First-principles data

* H_i defect in amorphous In-Ga-Zn oxide, cation ratio In:Ga:Zn = 2:2:1, EF at CBM, ½H2 as reference state, 168-atom structure no. 4: HSE06 (remark: a learned potential made the glass; not checked against measurements) formation energy at the most stable site (charge -1, counting only the hydride at -1) 0.39 eV
* H_i defect in amorphous In-Hf-Zn oxide, cation ratio In:Hf:Zn = 3:1:2, mean over samples, Fermi level at the conduction band minimum, against ½H2: DD-PBE0 (remark: a learned potential made the glass; not checked against measurements) formation energy at the most stable site (charge +1) -0.56 eV, formation energy at the most stable site (charge -1, counting only the hydride at -1) 0.06 eV
* interstitial hydrogen in amorphous indium tin oxide (In:Sn = 9:1), mean over samples, Fermi level at the conduction band minimum, against ½H2: r2SCAN (remark: a learned potential made the glass; not checked against measurements) formation energy at the most stable site (charge +1) -1.71 eV, formation energy at the most stable site (charge -1, counting only the hydride at -1) 1.44 eV
* interstitial H in amorphous In-Si oxide (In:Si = 5:1), 155-atom sample no. 5, Fermi level at the conduction band minimum, against ½H2: r2SCAN (remark: a learned potential made the glass; not checked against measurements) formation energy at the most stable site (charge +1) -1.34 eV, formation energy at the most stable site (charge -1, counting only the hydride at -1) 1.23 eV, formation energy at the most stable site (charge -1, as a hydroxyl beside two trapped electrons) 0.10 eV
* interstitial hydrogen in amorphous indium gallium oxide (In:Ga = 1:5), EF at CBM, ½H2 as reference state, 180-atom structure no. 7: HISS (remark: a learned potential made the glass; not checked against measurements) formation energy at the most stable site (charge -1, counting only the hydride at -1) 0.03 eV
* interstitial hydrogen in amorphous indium hafnium oxide (In:Hf = 5:1), EF at CBM, ½H2 as reference state, 155-atom structure no. 6: DD-PBE0 (remark: a learned potential made the glass; not checked against measurements; includes a lasting rearrangement of the glass) formation energy at the most stable site (charge -1, as a hydroxyl beside two trapped electrons) -0.09 eV
* H_i defect in amorphous In-Sn-Zn oxide, cation ratio In:Sn:Zn = 1:1:1, EF at CBM, ½H2 as reference state, 150-atom structure no. 3: r2SCAN (remark: a learned potential made the glass; not checked against measurements) formation energy at the most stable site (charge +1) -1.34 eV, formation energy at the most stable site (charge -1, counting only the hydride at -1) 1.07 eV
* H_i defect in amorphous In-W-Zn oxide, cation ratio In:W:Zn = 3:1:2, EF at CBM, ½H2 as reference state, 155-atom structure no. 6: DD-PBE0 (remark: a learned potential made the glass; not checked against measurements; includes a lasting rearrangement of the glass) formation energy at the most stable site (charge -1, as a hydroxyl beside two trapped electrons) -1.56 eV
* interstitial H in amorphous In-Ga-Sn-Zn oxide (In:Ga:Sn:Zn = 2:1:1:2), 145-atom sample no. 1, Fermi level at the conduction band minimum, against ½H2: HSE06 (remark: a learned potential made the glass; not checked against measurements) formation energy at the most stable site (charge +1) -1.14 eV, formation energy at the most stable site (charge -1, counting only the hydride at -1) 1.29 eV, formation energy at the most stable site (charge -1, as a hydroxyl beside two trapped electrons) 0.62 eV
* interstitial hydrogen in amorphous indium tin oxide (In:Sn = 5:1), EF at CBM, ½H2 as reference state, 155-atom structure no. 6: DD-PBE0 (remark: a learned potential made the glass; not checked against measurements) formation energy at the most stable site (charge +1) -1.47 eV, formation energy at the most stable site (charge -1, counting only the hydride at -1) 1.09 eV
* interstitial hydrogen in amorphous indium gallium oxide (In:Ga = 3:1), EF at CBM, ½H2 as reference state, 180-atom structure no. 4: HSE06 (remark: a learned potential made the glass; not checked against measurements; corrected for the glass's own relaxation) formation energy at the most stable site (charge +1) -1.26 eV
* an O vacancy in amorphous In-Ga-Zn oxide (In:Ga:Zn = 2:3:1), 174-atom sample no. 2, Fermi level at the conduction band minimum, against ½O2: HSE06 (remark: a learned potential made the glass; not checked against measurements; corrected for the glass's own relaxation) formation energy at the most stable site (charge +2) 1.76 eV
* interstitial H in amorphous In-Si-Zn oxide (In:Si:Zn = 3:1:2), 145-atom sample no. 1, Fermi level at the conduction band minimum, against ½H2: HISS (remark: a learned potential made the glass; not checked against measurements) formation energy at the most stable site (charge +1) -0.82 eV, formation energy at the most stable site (charge -1, counting only the hydride at -1) 0.51 eV
* H_i defect in amorphous In-Ga-Zn oxide, cation ratio In:Ga:Zn = 1:3:6, EF at CBM, ½H2 as reference state, 154-atom structure no. 3: DD-PBE0 (remark: a learned potential made the glass; not checked against measurements; includes a lasting rearrangement of the glass) formation energy at the most stable site (charge -1, as a hydroxyl beside two trapped electrons) 0.04 eV